Simulation summary

According to r²SCAN, BaCu6Sn2 (space group P4/mmm) has an interband imaginary permittivity ε″ at 0.5 eV of 70, an interband imaginary permittivity ε″ at 0.75 eV of 38, an interband imaginary permittivity ε″ at 1 eV of 32, an interband imaginary permittivity ε″ at 1.25 eV of 26, an interband imaginary permittivity ε″ at 1.5 eV of 22 and an interband imaginary permittivity ε″ at 2 eV of 16.
According to r²SCAN, Fe₄V (space group #87) has an interband imaginary permittivity ε″ at 3 eV of 24 and an interband imaginary permittivity ε″ at 5 eV of 7.1.
At the r²SCAN level, Ga₂Au₂HfBa (space group #187) shows an interband imaginary permittivity ε″ at 3 eV of 15 and an interband imaginary permittivity ε″ at 5 eV of 6.1.
According to r²SCAN, Rh₂Ca₃H (space group #15) has an interband imaginary permittivity ε″ at 3 eV of 12 and an interband imaginary permittivity ε″ at 5 eV of 4.5.
According to r²SCAN, ScTiPt2Cu2Al2 (space group P-4m2) has an interband imaginary permittivity ε″ at 0.5 eV of 23, an interband imaginary permittivity ε″ at 0.75 eV of 8.2, an interband imaginary permittivity ε″ at 1 eV of 13, an interband imaginary permittivity ε″ at 1.25 eV of 39, an interband imaginary permittivity ε″ at 1.5 eV of 32 and an interband imaginary permittivity ε″ at 2 eV of 16.
At the r²SCAN level, AlFe₆Si (space group #123) shows an interband imaginary permittivity ε″ at 0.5 eV of 50, an interband imaginary permittivity ε″ at 0.75 eV of 45, an interband imaginary permittivity ε″ at 1 eV of 46, an interband imaginary permittivity ε″ at 1.25 eV of 40, an interband imaginary permittivity ε″ at 1.5 eV of 39 and an interband imaginary permittivity ε″ at 2 eV of 26.
At the r2SCAN+rVV10 level, ordered Y₃SiTe₁.₅S₀.₅ (space group #12) shows an interband imaginary permittivity ε″ at 0.5 eV of 6.7, an interband imaginary permittivity ε″ at 0.75 eV of 2.6, an interband imaginary permittivity ε″ at 1 eV of 2.3, an interband imaginary permittivity ε″ at 1.25 eV of 4.9, an interband imaginary permittivity ε″ at 1.5 eV of 10 and an interband imaginary permittivity ε″ at 2 eV of 9.6.
According to r²SCAN, Ir₂Ti₂Sr (space group #139) has an interband imaginary permittivity ε″ at 0.5 eV of 50, an interband imaginary permittivity ε″ at 0.75 eV of 25, an interband imaginary permittivity ε″ at 1 eV of 18, an interband imaginary permittivity ε″ at 1.25 eV of 17, an interband imaginary permittivity ε″ at 1.5 eV of 17 and an interband imaginary permittivity ε″ at 2 eV of 16.
At the r²SCAN level, Pt₂PdP (space group #63) shows an interband imaginary permittivity ε″ at 3 eV of 14 and an interband imaginary permittivity ε″ at 5 eV of 8.4.
At the r²SCAN level, In₆IrBa (space group #123) shows an interband imaginary permittivity ε″ at 3 eV of 12 and an interband imaginary permittivity ε″ at 5 eV of 6.0.
At the r²SCAN level, Al₅Pd₂Mg (space group #71) shows an interband imaginary permittivity ε″ at 3 eV of 14 and an interband imaginary permittivity ε″ at 5 eV of 5.6.
According to r²SCAN, AuPtRhTi (space group #119) has an interband imaginary permittivity ε″ at 3 eV of 31 and an interband imaginary permittivity ε″ at 5 eV of 7.1.
At the r²SCAN level, Zn₄RhBa₂ (space group #139) shows an interband imaginary permittivity ε″ at 3 eV of 7.3 and an interband imaginary permittivity ε″ at 5 eV of 6.1.
According to r²SCAN, CuLaON (space group #129) has an interband imaginary permittivity ε″ at 3 eV of 7.3 and an interband imaginary permittivity ε″ at 5 eV of 3.8.
At the r2SCAN+rVV10 level, Bi₂PtPdBa (space group #11) shows an interband imaginary permittivity ε″ at 3 eV of 11 and an interband imaginary permittivity ε″ at 5 eV of 7.8.
At the r²SCAN level, ordered Mn₂NiGe₀.₅Si₀.₅ (space group #115) shows an interband imaginary permittivity ε″ at 3 eV of 18 and an interband imaginary permittivity ε″ at 5 eV of 9.5.
At the r²SCAN level, Pd₉Ti₂Sc (space group #123) shows an interband imaginary permittivity ε″ at 3 eV of 30 and an interband imaginary permittivity ε″ at 5 eV of 6.7.
According to r²SCAN, Al₄Ga₂AgLa (space group #123) has an interband imaginary permittivity ε″ at 0.5 eV of 78, an interband imaginary permittivity ε″ at 0.75 eV of 48, an interband imaginary permittivity ε″ at 1 eV of 34, an interband imaginary permittivity ε″ at 1.25 eV of 35, an interband imaginary permittivity ε″ at 1.5 eV of 26 and an interband imaginary permittivity ε″ at 2 eV of 20.
At the r²SCAN level, Ga₂LaGe₂ (space group #139) shows an interband imaginary permittivity ε″ at 0.5 eV of 49, an interband imaginary permittivity ε″ at 0.75 eV of 21, an interband imaginary permittivity ε″ at 1 eV of 26, an interband imaginary permittivity ε″ at 1.25 eV of 34, an interband imaginary permittivity ε″ at 1.5 eV of 41 and an interband imaginary permittivity ε″ at 2 eV of 28.
According to r²SCAN, In₆Au₂Sr (space group #123) has an interband imaginary permittivity ε″ at 3 eV of 7.6 and an interband imaginary permittivity ε″ at 5 eV of 2.3.
At the r²SCAN level, In₃Rh₄Nb (space group #139) shows an interband imaginary permittivity ε″ at 0.5 eV of 44, an interband imaginary permittivity ε″ at 0.75 eV of 38, an interband imaginary permittivity ε″ at 1 eV of 29, an interband imaginary permittivity ε″ at 1.25 eV of 25, an interband imaginary permittivity ε″ at 1.5 eV of 25 and an interband imaginary permittivity ε″ at 2 eV of 30.
According to r²SCAN, Ti₄Zr₃ (space group #176) has an interband imaginary permittivity ε″ at 3 eV of 16 and an interband imaginary permittivity ε″ at 5 eV of 7.5.
According to r²SCAN, Ni₁₃Ho₄C₄ (space group #65) has an interband imaginary permittivity ε″ at 3 eV of 12 and an interband imaginary permittivity ε″ at 5 eV of 7.3.
According to r²SCAN, Cu₄Er₃Si₄ (space group #71) has an interband imaginary permittivity ε″ at 0.5 eV of 38, an interband imaginary permittivity ε″ at 0.75 eV of 19, an interband imaginary permittivity ε″ at 1 eV of 16, an interband imaginary permittivity ε″ at 1.25 eV of 15, an interband imaginary permittivity ε″ at 1.5 eV of 16 and an interband imaginary permittivity ε″ at 2 eV of 20.
At the r²SCAN level, Pd₄YSr (space group #216) shows an interband imaginary permittivity ε″ at 3 eV of 13 and an interband imaginary permittivity ε″ at 5 eV of 5.5.
According to r²SCAN, VTiC₂ (space group #194) has an interband imaginary permittivity ε″ at 3 eV of 14 and an interband imaginary permittivity ε″ at 5 eV of 10.
According to r²SCAN, InCrHf₂ (space group #123) has an interband imaginary permittivity ε″ at 3 eV of 25 and an interband imaginary permittivity ε″ at 5 eV of 11.
According to r²SCAN, CrTa₂Ti (space group #123) has an interband imaginary permittivity ε″ at 0.5 eV of 54, an interband imaginary permittivity ε″ at 0.75 eV of 31, an interband imaginary permittivity ε″ at 1 eV of 22, an interband imaginary permittivity ε″ at 1.25 eV of 23, an interband imaginary permittivity ε″ at 1.5 eV of 20 and an interband imaginary permittivity ε″ at 2 eV of 22.
At the r2SCAN+rVV10 level, Bi₂Sn₂PtSe₂ (space group #12) shows an interband imaginary permittivity ε″ at 0.5 eV of 40, an interband imaginary permittivity ε″ at 0.75 eV of 29, an interband imaginary permittivity ε″ at 1 eV of 17, an interband imaginary permittivity ε″ at 1.25 eV of 23, an interband imaginary permittivity ε″ at 1.5 eV of 23 and an interband imaginary permittivity ε″ at 2 eV of 23.
According to r²SCAN, Rh₆ZrGe₃P (space group #187) has an interband imaginary permittivity ε″ at 0.5 eV of 24, an interband imaginary permittivity ε″ at 0.75 eV of 24, an interband imaginary permittivity ε″ at 1 eV of 20, an interband imaginary permittivity ε″ at 1.25 eV of 26, an interband imaginary permittivity ε″ at 1.5 eV of 27 and an interband imaginary permittivity ε″ at 2 eV of 22.
According to r²SCAN, Ba3Pd4Zn7 (space group C2/m) has an interband imaginary permittivity ε″ at 3 eV of 7.3 and an interband imaginary permittivity ε″ at 5 eV of 3.9.
At the r²SCAN level, CaIr2Ge2 (space group I4/mmm) shows an interband imaginary permittivity ε″ at 3 eV of 10 and an interband imaginary permittivity ε″ at 5 eV of 8.3.